DFT results

FePS$_3$ (iron phosphorus trisulfide) [C2/m, No. 12] by rVV10 → avg. NN distance at the Fe site (6 neighbors) 2.535 angstrom